DFT results

Q: What does DFT-PBEsol give for RuRh2Pt6 in C2/m?
A: The E$_{f}$ is 0.00 eV atom⁻¹.